First-principles data

crystal & symmetry & case & method & workfunction [eV] \\
\hline
(11-20)-oriented rhombohedral Hf2AlN surface & R-3m & d_slab = 9.5 Å & HSE06 & 3.3 \\
TiIrPt & P63/mmc & (11-20) surface, 8.7 Å film & vdW-DF3-opt2 & 5.2 \\
(001)-oriented tetragonal ordered Zr0.2Ti0.8 surface & I4/m & d_slab = 8.3 Å & MS-B86bl & 3.8 \\
(100)-oriented tetragonal NbPd2 surface & I4/mmm & d_slab = 8.4 Å & r2SCAN & 4.4 \\
(110)-oriented monoclinic Fe4ZnGa surface & C2/m & d_slab = 10.5 Å & HSE06 & 3.7 \\
(11-20)-oriented trigonal TaAlN2 surface & P3m1 & d_slab = 7.8 Å & HSE06 & 3.3 \\
InSiTe3 & - & neutral In-on-Si antisite defect in a sheet, cell size N_atoms = 30 & PBEsol & 5.2 \\
(10-10)-oriented hexagonal Hf6ZnSn2 surface & P-62m & d_slab = 19.8 Å & HSE06 & 4.0 \\